{"compound": "YSbS3", "space_group": "No. 11", "method": "BLYP", "remark": "doubtful: it includes the strain energy of another functional's geometry", "heat of formation [eV atom⁻¹]": -1.1}
{"compound": "Ag5In4", "space_group": "No. 2", "system": "neutral Ag-site vacancy (VAg) (next to 6 Ag and 6 In), 36-atom cell, In-rich", "method": "PET-OMAD-S (machine-learned potential)", "remark": "doubtful", "ΔEf [eV]": 0.4}
{"compound": "Y6GaTe5", "space_group": "No. 12", "system": "substitutional La impurity at the Y site (LaY) (site 1 of 2), 1 in 18", "method": "OFR2", "electronic density of states near the Fermi level (within about 0.4 eV) [states/eV per atom]": 0.444}
{"compound": "Cd2HgSeTe2", "space_group": "Cmc21", "system": "P substituting for Se, 1 in 6", "method": "PBEsol", "remark": "doubtful: it relaxed to a cell whose proportions differ from the given one's by over 8%", "substitution energy [eV]": 1.4}
{"compound": "ZrNb2WN4", "space_group": "No. 156", "method": "r2SCAN", "theoretical energy band gap [eV]": 0.0}
{"compound": "(10-10)-oriented Sc2Co3Ga surface", "space_group": "No. 194", "system": "8.6 Å film", "method": "r2SCAN", "surface formation energy [J/m2]": 1.9}
{"compound": "(101)-oriented La4YSn3 surface", "space_group": "No. 140", "system": "8.3 Å film", "method": "HISS", "theoretical energy band gap [eV]": 0.0}
{"compound": "SrAu3Zn2", "space_group": "P6/mmm", "system": "Ga substituting for Zn, 1 in 12", "method": "WC", "remark": "doubtful: it includes the strain energy of another functional's geometry", "substitution energy [eV]": -0.1}
{"compound": "ZrNi12", "space_group": "No. 12", "method": "PBEsol", "remark": "doubtful: it relaxed to a cell whose proportions differ from the given one's by over 8%", "electronic density of states near the Fermi level (within about 0.4 eV) [states/eV per atom]": 1.544, "spin polarisation of the electronic states near the Fermi level [%]": -39.97, "maximum local spin moment [μ_B]": 0.465}
{"compound": "(001)-oriented ζ-Fe2N-type CV2 surface", "system": "10.0 Å film", "method": "SevenNet-l3i5 (machine-learned potential)", "surface formation energy [J/m2]": 3.6}
{"compound": "Ca7Sn2GeN2", "space_group": "Cmmm", "system": "neutral Ca vacancy (site 3 of 4), 24-atom cell, from the pure elements", "method": "PET-MAD-S 1.6 (machine-learned potential)", "ΔEf [eV]": 3.2}
{"compound": "Sc6In2O", "space_group": "No. 225", "method": "SevenNet-l3i5 (machine-learned potential)", "bulk modulus B0 [GPa]": 73}
{"compound": "MgB2F8", "space_group": "No. 12", "system": "neutral B-site vacancy (VB), 33-atom cell", "method": "optB88-vdW", "net spin magnetisation per cell [μ_B]": 1, "maximum local spin moment [μ_B]": 0.502}
{"compound": "MgAg3ZnGa", "space_group": "P21/m", "method": "r²SCAN+D3(BJ)-ATM", "electronic density of states near the Fermi level (within about 0.4 eV) [states/eV per atom]": 0.241}
{"compound": "Y3GeTe2", "space_group": "No. 71", "method": "PET-OMat-S (machine-learned potential)", "heat of formation [eV atom⁻¹]": -1.3}
{"compound": "IrB2", "space_group": "No. 59", "method": "WC", "electronic density of states near the Fermi level (within about 0.2 eV) [states/eV per atom]": 0.271}
{"compound": "FeAlGe", "space_group": "No. 131", "system": "substitutional Co impurity at the Fe site (CoFe), 1 in 8", "method": "r²SCAN+rVV10", "substitution energy [eV]": -0.6}
{"compound": "YSeF", "space_group": "No. 129", "method": "PBEsol", "remark": "without LO-TO splitting", "top zone-centre optical mode [cm^-1]": 307}
{"compound": "L21 Co2FeSi", "system": "substitutional Rh impurity at the Si site (RhSi), 1 in 8", "method": "PBEsol", "remark": "doubtful", "electronic density of states near the Fermi level (within about 0.4 eV) [states/eV per atom]": 0.912, "net spin magnetisation per cell [μ_B]": 41.42}
{"compound": "LaAgCdP2", "space_group": "No. 156", "system": "substitutional Ni impurity at the Ag site (NiAg), 1 in 9", "method": "PBEsol", "theoretical maximum bandgap in the neighbourhood of the Fermi energy [eV]": 0.315, "theoretical energy separation between the highest filled and lowest empty states [eV]": 0.000}
{"compound": "MgScGa6", "space_group": "No. 123", "system": "substitutional Cd impurity at the Ga site (CdGa) (site 1 of 2), 1 in 24", "method": "HSE06", "remark": "doubtful: it includes the strain energy of another functional's geometry", "substitution energy [eV]": 0.3}
{"compound": "HfPd4In3", "space_group": "No. 139", "system": "neutral Pd-on-Hf antisite (PdHf), 32-atom cell", "method": "r2SCAN", "electronic density of states near the Fermi level (within about 0.4 eV) [states/eV per atom]": 0.336}
{"compound": "K2LaRuO6", "space_group": "No. 225", "method": "revTPSS", "electronic density of states near the Fermi level (within about 0.4 eV) [states/eV per atom]": 0.479}
{"compound": "Ti2MoAu", "space_group": "No. 225", "method": "PBEsol", "electronic density of states near the Fermi level (within about 0.2 eV) [states/eV per atom]": 0.948, "average vF [10⁵ m/s]": 3.139, "GH [GPa]": 64.29, "isotropic Young's modulus in the Voigt–Reuss–Hill (VRH) scheme [GPa]": 172.8, "single-crystal elastic constant C11 [GPa]": 257.5, "single-crystal elastic constant C12 [GPa]": 148.1}
{"compound": "CsAuF6", "space_group": "R-3m", "system": "(11-20) surface, 8.1 Å film", "method": "HSE12", "ionisation energy [eV]": 11.0}
{"compound": "MgCdS2", "space_group": "No. 26", "method": "PET-OMat-S (machine-learned potential)", "mean atomic volume [A^3/atom]": 25}
{"compound": "(110)-oriented Y3Co2Zn surface", "space_group": "No. 123", "system": "4.7 Å film", "method": "PBEsol", "surface formation energy [J/m2]": 1.1}
{"compound": "Sn3PtS8", "space_group": "No. 166", "system": "2D form, 1 layer", "method": "rev-vdW-DF2", "energy of cleavage [J/m2]": 0.3}
{"compound": "La8As3Se5", "space_group": "No. 166", "system": "substitutional I impurity at the Se site (ISe) (site 1 of 3), 1 in 10", "method": "LDA", "remark": "doubtful: it includes the strain energy of another functional's geometry", "substitution energy [eV]": 1.5}
{"compound": "Cr2TiHf2N5", "space_group": "No. 166", "system": "neutral Cr-on-Ti antisite (CrTi), 40-atom cell, from the pure elements", "method": "MACE-MPA-0 (machine-learned potential)", "ΔEf [eV]": 2.7}
{"compound": "(101)-oriented Pt4AgZn5 surface", "space_group": "No. 123", "system": "8.4 Å film", "method": "LDA", "remark": "doubtful: it includes the strain energy of another functional's geometry", "surface formation energy [J/m2]": 2.4}
{"compound": "Ag2HgSiSe2Te2", "space_group": "Aem2", "method": "r2SCAN", "E_onset (α = 10 μm⁻¹) [eV]": 1.711, "R(589 nm) [%]": 34.47, "optical constant k at λ = 589 nm": 1.244, "real refractive index (193 nm)": 1.745, "optical constant k at λ = 193 nm": 1.827}